PBEsol run on LuAgSn [P6_3mc], (11-20) slab, 9.2 Å film finished: surface energy γ = 1.29 J/m2
LDA run on MgCoAs [Pnma] finished: average DOS within approximately ±0.4 eV of the Fermi level = 0.620 states/eV per atom
PBEsol+DMFT run on FeNiPt [Cmcm] finished: maximum dynamically screened moment of a d shell in the paramagnetic state = 2.744 μB, largest instantaneous d-shell moment m_inst = 2.903 μB
HISS run on ZrTiSnS6, neutral Zr on the Sn site (ZrSn) in a sheet, 36-atom cell finished: EA = 5.56 eV
rev-vdW-DF2 run on HfSnPt2Se8 [P2/m], substitutional Fe impurity at the Pt site (FePt) (site 2 of 2), 1 in 4 (remark: doubtful: the moment doesn't fit the electron count, so bands are partly filled on this k-mesh) finished: net μ_spin per cell = 1.793 μB, largest on-site spin moment = 1.723 μB
PBEsol run on Ca2CuFeO3Se [P4/nmm], (100) slab, 7.6 Å film finished: surface energy γ = 0.76 J/m2
r2SCAN run on YScSn [P4/nmm], neutral Sc on the Sn site (ScSn), 24-atom cell finished: average DOS within approximately ±0.4 eV of the Fermi level = 0.950 states/eV per atom
PET-MAD-S 1.6 (machine-learned potential) run on Zr3Ir [I-42m], (101) slab, 12.5 Å film finished: surface energy γ = 1.90 J/m2
r2SCAN+D3(BJ)-ATM run on BaH5O3Br [P4/nmm], substitutional Cl impurity at the O site (ClO) (1-fold site), 1 in 12 finished: substitution energy = 3.44 eV
HSE06 run on CaSc4Pd5 [P4/mmm], (110) slab, 9.4 Å film (remark: doubtful: it includes the strain energy of another functional's geometry) finished: surface energy γ = 1.14 J/m2
vdW-DF2 run on ordered Cd0.8Hg0.2S0.2Se0.8 [Imm2], (100) slab, 8.6 Å film finished: E_vac − E_VBM = 5.94 eV
PBEsol run on Li5Tl2 [R-3m], substitutional In impurity at the Tl site (InTl), 1 in 8 finished: average DOS within approximately ±0.4 eV of the Fermi level = 0.351 states/eV per atom